GLLB-SC predicts that Ba₂Ge₂AsP₃ [C2, monoclinic] has a calculated min. direct gap of 1.556 eV.
MS-PBEl predicts that PtS [P4₂/m, tetragonal] has a calculated min. direct gap of 0.388 eV. When PtS (P42/mmc) is measured, the band gap is 0.64 eV (thermal gap).
HSE06 gives cubic Mg₂Ge (+1% uniaxial strain along [001]) a calculated min. direct gap of 1.705 eV, a median energy of optical transitions of 3.418 eV, a strain energy Es of 0.734 meV per atom and a stress along the uniaxial loading direction (positive for tension) of 1.123 GPa. Experimentally, unstrained Mg2Ge (fluorite, Fm-3m) has a smallest direct gap of 1.6 eV (Γ15 to Γ1 transition, from optical spectra).
PBEsol predicts that ZrAl₂BaO₆ [P2₁/c, monoclinic] (+2.4% biaxial strain in the (001) plane) has a calculated min. direct gap of 3.988 eV.